PBEsol gives ordered Ga₁.₅Al₀.₅O₃ (space group R3) (-0.75% uniaxial deformation along [0001]) (remark: without LO-TO splitting) a highest zone-center phonon frequency of 691 cm⁻¹.